With r2SCAN+rVV10 with HSE06 band edges, we obtain for As substituting for Te in dipotassium tritelluride [#62] (crystallographic site 4c, frac. coords. [0.38, 0.25, 0.19]) (remark: further charges may be stable) an emission width at 300 K (hole capture at charge -1) of 0.27 eV.
With hybrid DFT (HSE06), we obtain for F substituting for O in In₂MoO₄(TeO₃)₂ [#14] (4e (0.08, 0.05, 0.33)) a transition level above valence band (+1/0) of 3.36 eV, a transition level below conduction band (+1/0) of 0.56 eV, a transition level above valence band (0/-1) of 3.74 eV and a transition level below conduction band (0/-1) of 0.18 eV.